Simulation summary

[r2SCAN+rVV10] CuGeAsSe [R3m, No. 160], (0001) surface: specific surface energy = 0.51 J/m²
[r²SCAN] Cu₂MgSnTe₄ [I4̄, No. 82], (102) surface (remark: may be polar): specific surface energy = 0.41 J/m²
[r²SCAN] Sc₄GaS₂ [Cmcm, No. 63], (130) surface: specific surface energy = 0.95 J/m²
[r²SCAN] Pb2HgO2(SO4) [P-1], (010) surface: specific surface energy = 0.22 J/m²
[r²SCAN] Zr6Pd7Ga16 [Fm-3m], (100) surface: specific surface energy = 1.37 J/m²
[r²SCAN] Sr₂H₂Te [I4/mmm, No. 139], (105) surface: specific surface energy = 0.57 J/m²
[r²SCAN] Rb₂Sb₄S₇ [P2₁/c, No. 14], (001) surface: specific surface energy = 0.16 J/m²
[r²SCAN] LaPd2Ga2 [P4/nmm], (001) surface: specific surface energy = 1.26 J/m²
[r²SCAN] LiTaO3 [Pnma], (001) surface: specific surface energy = 0.99 J/m²
[r2SCAN+rVV10] HgSbAs [R3m, No. 160], (0001) surface: specific surface energy = 0.22 J/m²
[r²SCAN] ordered Cu₂Te₂.₅Se₀.₅ [Pmmn, No. 59], (010) surface: specific surface energy = 0.25 J/m²
[r²SCAN] HoOs₂ [P6₃/mmc, No. 194], (101̄0) surface: specific surface energy = 2.34 J/m²